DFT results

[r2SCAN-D4//ωB97X-D3(BJ)] the gas-phase dissociative electron attachment e⁻ + GeCl3(NCO) → GeCl3 + NCO⁻ (remark: not checked against measurements): thermodynamic threshold (T = 0 K) = 0.33 eV
[B2GP-PLYP-D3(BJ)//ωB97X-D3(BJ)] gas-phase ion-pair formation e⁻ + ZnMeCl → ZnMe⁺ + Cl⁻ + e⁻ (remark: not checked against measurements): thermodynamic threshold (T = 0 K) = 8.34 eV
[B2GP-PLYP-D3(BJ)//ωB97X-D3(BJ)] gas-phase ion-pair formation e⁻ + GeCl3(SMe) → GeCl2(SMe)⁺ + Cl⁻ + e⁻ (remark: not checked against measurements): thermodynamic threshold (T = 0 K) = 7.85 eV
[ωB97M-V//ωB97X-D3(BJ)] the gas-phase ion-pair formation e⁻ + Ru(C2H4)(CO)4 → Ru(CO)4⁻ + C2H4⁺ + e⁻ (remark: not checked against measurements): thermodynamic threshold (T = 0 K) = 9.78 eV
[CCSD(T)//ωB97X-D3(BJ)] gas-phase BH⁺ production via e⁻ + BH(NH₃) → BH⁺ + NH₃ + 2e⁻ (remark: not checked against measurements; a ground state's spin is unsure; spin-contaminated): thermodynamic threshold (T = 0 K) = 10.31 eV
[CCSD(T)//ωB97X-D3(BJ)] electron-impact dissociative attachment of CHI₃ gas forming CHI₂ and I⁻ (remark: not checked against measurements): thermodynamic threshold (T = 0 K) = -1.08 eV
[PBE0-D3(BJ)//ωB97X-D3(BJ)] gas-phase dissociative ionization e⁻ + Zn(OiPr) → Zn + OiPr⁺ (rearranged) + 2 e⁻ (remark: not checked against measurements): thermodynamic threshold (T = 0 K) = 6.86 eV
[PBE0-D3(BJ)//ωB97X-D3(BJ)] gas-phase dissociative electron attachment e⁻ + SiCl3(OPh) → SiCl3 + OPh⁻ (remark: not checked against measurements): thermodynamic threshold (T = 0 K) = 1.79 eV
[ωB97M-V//ωB97X-D3(BJ)] gas-phase dissociative ionization e⁻ + GeMeF3 → GeF3 + CH3⁺ + 2 e⁻ (remark: not checked against measurements): thermodynamic threshold (T = 0 K) = 13.39 eV
[ωB97M-V//ωB97X-D3(BJ)] electron-impact dissociative attachment of AsO₂H gas forming As(O)H and O⁻ (remark: not checked against measurements): thermodynamic threshold (T = 0 K) = 1.99 eV
[CCSD(T)//ωB97X-D3(BJ)] gas-phase ion-pair formation e⁻ + In(allyl) → In⁺ + allyl⁻ + e⁻ (remark: not checked against measurements; a structure keeps a stray imaginary mode): thermodynamic threshold (T = 0 K) = 7.19 eV
[ωB97M-V//ωB97X-D3(BJ)] the gas-phase dissociative electron attachment e⁻ + PH2(OiPr) → PH2 + OiPr⁻ (remark: not checked against measurements): thermodynamic threshold (T = 0 K) = 1.71 eV
[r2SCAN-D4//ωB97X-D3(BJ)] the gas-phase dissociative ionization e⁻ + C2F5CH2OH → C2F5⁺ + CH2OH + 2 e⁻, parent molecule: 2,2,3,3,3-pentafluoro-1-propanol: thermodynamic threshold (T = 0 K) = 12.87 eV
[r2SCAN-D4//ωB97X-D3(BJ)] gas-phase dissociative electron attachment e⁻ + Ga(allyl)2 → Ga(allyl) + allyl⁻ (remark: not checked against measurements): thermodynamic threshold (T = 0 K) = 0.18 eV
[B2GP-PLYP-D3(BJ)//ωB97X-D3(BJ)] gas-phase dissociative ionization e⁻ + MoMeF3 → MoMeF2⁺ + F + 2 e⁻ (remark: not checked against measurements): thermodynamic threshold (T = 0 K) = 13.51 eV
[B2GP-PLYP-D3(BJ)//ωB97X-D3(BJ)] reaction IrF₄(g) + e⁻ → IrF₃⁺(g) + F⁻(g) + e⁻ (remark: not checked against measurements; includes a large, rough spin-orbit shift; a ground state's spin is unsure): thermodynamic threshold (T = 0 K) = 11.19 eV
[B2GP-PLYP-D3(BJ)//ωB97X-D3(BJ)] gas-phase DI channel e⁻ + SiHBr₂I → 2e⁻ + SiBr₂I⁺ + H (remark: not checked against measurements): thermodynamic threshold (T = 0 K) = 10.96 eV
[r2SCAN-D4//ωB97X-D3(BJ)] electron-induced heterolytic cleavage W(CF₃)F₅ → W(CF₃)F₄⁺ + F⁻ with isomerization of the cation in the gas phase (remark: not checked against measurements): thermodynamic threshold (T = 0 K) = 10.10 eV
[ωB97M-V//ωB97X-D3(BJ)] gas-phase dissociative ionization e⁻ + C3F8 → n-C3F7⁺ + F + 2 e⁻, parent molecule: octafluoropropane: thermodynamic threshold (T = 0 K) = 14.37 eV
[r2SCAN-D4//ωB97X-D3(BJ)] gas-phase dissociative electron attachment e⁻ + HfCpCl → HfCp⁻ + Cl (remark: not checked against measurements; a ground state's spin is unsure): thermodynamic threshold (T = 0 K) = 5.04 eV
[ωB97M-V//ωB97X-D3(BJ)] ionizing electron–Te(SiH₃)Cl collision producing TeCl + SiH₃⁺ + 2e in the gas phase (remark: not checked against measurements): thermodynamic threshold (T = 0 K) = 10.49 eV
[r2SCAN-D4//ωB97X-D3(BJ)] gas-phase dissociative electron attachment e⁻ + InMePh → InPh + CH3⁻ (remark: not checked against measurements): thermodynamic threshold (T = 0 K) = 1.18 eV
[ωB97M-V//ωB97X-D3(BJ)] gas-phase dissociative electron attachment e⁻ + Al(NEtMe)2 → Al(NEtMe) + NEtMe⁻ (remark: not checked against measurements): thermodynamic threshold (T = 0 K) = 1.22 eV
[CCSD(T)//ωB97X-D3(BJ)] dissociative attachment process e + WSF₂ → S + WF₂⁻ in the gas phase (remark: not checked against measurements; a ground state's spin is unsure): thermodynamic threshold (T = 0 K) = 4.28 eV
[PBE0-D3(BJ)//ωB97X-D3(BJ)] gas-phase dissociative ionization e⁻ + Mo(NtBu)H2 → Mo(NtBu)H + H⁺ + 2 e⁻ (remark: not checked against measurements): thermodynamic threshold (T = 0 K) = 16.32 eV
[B2GP-PLYP-D3(BJ)//ωB97X-D3(BJ)] gas-phase dissociative electron attachment e⁻ + Si(OH)2(OMe) → Si(OH)(OMe) + OH⁻ (remark: not checked against measurements): thermodynamic threshold (T = 0 K) = 1.66 eV
[r2SCAN-D4//ωB97X-D3(BJ)] the gas-phase dissociative ionization e⁻ + SiCl3(OtBu) → SiCl3 + OtBu⁺ (rearranged) + 2 e⁻ (remark: not checked against measurements): thermodynamic threshold (T = 0 K) = 10.68 eV
[PBE0-D3(BJ)//ωB97X-D3(BJ)] Fe(CO)₃⁻ + C₂H₄⁺ ion-pair channel of gas-phase Fe(C₂H₄)(CO)₃ under electron impact (remark: not checked against measurements; a ground state's spin is unsure): thermodynamic threshold (T = 0 K) = 9.81 eV
[r2SCAN-D4//ωB97X-D3(BJ)] gas-phase dissociative ionization e⁻ + GaMe2(NC4H8) → GaMe2 + NC4H8⁺ (rearranged) + 2 e⁻, ligand: pyrrolidino (remark: not checked against measurements): thermodynamic threshold (T = 0 K) = 8.51 eV
[r2SCAN-D4//ωB97X-D3(BJ)] gas-phase ion-pair formation e⁻ + Ru(allyl)Br(CO)2 → Ru(allyl)(CO)2⁺ + Br⁻ + e⁻ (remark: not checked against measurements): thermodynamic threshold (T = 0 K) = 6.77 eV
[ωB97M-V//ωB97X-D3(BJ)] the gas-phase dissociative ionization e⁻ + AlCl(NMe2)2 → Al(NMe2)2 + Cl⁺ + 2 e⁻ (remark: not checked against measurements): thermodynamic threshold (T = 0 K) = 18.36 eV
[r2SCAN-D4//ωB97X-D3(BJ)] gas-phase dissociative ionization e⁻ + SnMe(OH) → SnMe + OH⁺ + 2 e⁻ (remark: not checked against measurements): thermodynamic threshold (T = 0 K) = 16.88 eV